formula & case & method & remark & result \\
\hline
hexagonal La2O3(0001) hydroxylated to 10.0 OH groups per nm² & band of the O-H stretch of weakly hydrogen-bonded OH bonded to two La (mixed with the O-H stretch of OH bonded to three La; one mode per cell), 1.2 nm² surface cell & r²SCAN+rVV10 & not checked against measurements; one of several forms of this termination & infrared intensity (per cell, field normal to the surface) 1.4 km/mol \\
gaseous As(NHMe)3 & name: tris(methylamino)arsine & binary-encounter-Bethe (BEB) theory on Hartree-Fock orbitals with an ωB97M-V threshold & not checked against measurements & total electron-impact ionization cross section at 10 eV 0.419 Å²; total electron-impact ionization cross section at 12 eV 1.22 Å²; total electron-impact ionization cross section at 15 eV 2.90 Å²; total electron-impact ionization cross section at 20 eV 6.81 Å²; total electron-impact ionization cross section at 30 eV 12.8 Å²; total electron-impact ionization cross section at 50 eV 17.9 Å² \\